Computed values

Mo₅Cr₁₁(010) surface (Pm), no spin by LDA => E_surf 3.59 J/m²